According to r2SCAN meta-GGA, HfMg3Sc4 [P4/mmm] has a Bader volume averaged over Sc sites of 17.8 Å^3, a Bader volume averaged over Mg sites of 26.9 Å^3 and a Bader volume averaged over Hf sites of 35.4 Å^3.

According to r2SCAN meta-GGA, InRuNiSc [F-43m] has a shear modulus of 68.6 GPa, an E-modulus of 179 GPa, a Poisson ratio of 0.30, a mass density of 8.42 g/cm3, a bulk modulus of 151 GPa and a Ranganathan–Ostoja-Starzewski anisotropy index of 0.30.

According to HSE06 hybrid DFT, C11H11NO4 [P21] has a calculated smallest direct gap of 5.40 eV and a calculated band gap with SOC of 5.35 eV.

At the r2SCAN meta-GGA level, SrMg4In15 [P4/mmm] shows a CIE 1976 lightness of 95, a CIELAB a* (+ red, − green) of 0.00, a CIE 1976 b* coordinate of 1 and a chroma C* of 1.

At the r2SCAN meta-GGA level, AuPd4B [C2/c] shows a ΔHf of -0.2 eV atom⁻¹.

At the r2SCAN meta-GGA level, BaAgIrF6 [P312] shows a valence-band separation Ev1 − Ev2 of 0.00 eV.

At the r²SCAN+rVV10 level, Cu2Ba3Sb4 [C2/m] shows a Sb 5p electron count per atom (filled states) of 4.3 and an occupied Sb 5p band center relative to the Fermi level of -2.16 eV.

According to r²SCAN+U, Mn6OF11 [Cm] has an electron effective mass me* at 4° to [10−1] of 1.4 mₑ, an electron effective mass me* at 9° to [101] of 4.0 mₑ and an electron effective mass along b of 4.9 mₑ.